r²SCAN+U gives Ce6PaO12 (No. 148) a total magnetic moment per atom of 0.3 Bohr magnetons per atom.
r²SCAN+rVV10 gives C8H11Cl3CuN4O3 (P-1) a total magnetic moment per atom of 0.0 Bohr magnetons per atom.
DFT (r2SCAN) predicts that FeNi12Zn3 (P4/mmm) has a total magnetic moment per atom of 0.6 Bohr magnetons per atom.
r²SCAN+rVV10 gives BaCuPuTe4 (P21/m) a total magnetic moment per atom of 0.0 Bohr magnetons per atom.
DFT (r2SCAN) gives Eu3NbN4 (No. 42) a total magnetic moment per atom of 2.5 Bohr magnetons per atom.
DFT (r2SCAN) predicts that FeNi2InN (P4/mmm) has a total magnetic moment per atom of 0.5 Bohr magnetons per atom.
r²SCAN+rVV10 predicts that Ce3BiTe2 (No. 164) has a total magnetic moment per atom of 0.2 Bohr magnetons per atom.
DFT (r2SCAN) gives Sr3Rh4Cu2 (No. 12) a total magnetic moment per atom of 0.0 Bohr magnetons per atom.
r²SCAN+U predicts that Cs2KNiF6 (No. 139) has a total magnetic moment per atom of 0.1 Bohr magnetons per atom.
DFT (r2SCAN) gives SrCa2Au (No. 62) a total magnetic moment per atom of 0.1 Bohr magnetons per atom.
DFT (r2SCAN) predicts that Sc4Co (No. 141) has a total magnetic moment per atom of 0.2 Bohr magnetons per atom.
DFT (r2SCAN) gives RbPuMo2O8 (No. 164) a total magnetic moment per atom of 0.4 Bohr magnetons per atom.
DFT (r2SCAN) predicts that Mn3Ni12Ge (No. 123) has a total magnetic moment per atom of 1.1 Bohr magnetons per atom.
r²SCAN+rVV10 predicts that PuTe3 (No. 63) has a total magnetic moment per atom of 1.2 Bohr magnetons per atom.
DFT (r2SCAN) gives Nb5MnRu10B4 (No. 83) a total magnetic moment per atom of 0.2 Bohr magnetons per atom.
r²SCAN+U gives CsSrNpCl6 (No. 163) a total magnetic moment per atom of 0.4 Bohr magnetons per atom.
r²SCAN+U+rVV10 predicts that CoTa2F12 (No. 2) has a total magnetic moment per atom of 0.2 Bohr magnetons per atom.
r²SCAN+U+rVV10 predicts that Tl3CdMn2Cl9 (P-3m1) has a total magnetic moment per atom of 0.0 Bohr magnetons per atom.
r²SCAN+rVV10 gives Tl2Mn2VTe6 (No. 12) a total magnetic moment per atom of 0.8 Bohr magnetons per atom.
DFT (r2SCAN) gives WFe2Ni (No. 123) a total magnetic moment per atom of 0.5 Bohr magnetons per atom.
DFT (r2SCAN) gives Sr3Ag2Fe2O5S2 (I4/mmm) a total magnetic moment per atom of 0.0 Bohr magnetons per atom.
DFT (r2SCAN) gives Eu3V2O3S4 (P63) a total magnetic moment per atom of 0.6 Bohr magnetons per atom.
DFT (r2SCAN) gives Ba5Zn (C2/m) a total magnetic moment per atom of 0.1 Bohr magnetons per atom.
DFT (r2SCAN) predicts that Mn5Rh6Zn (Immm) has a total magnetic moment per atom of 0.0 Bohr magnetons per atom.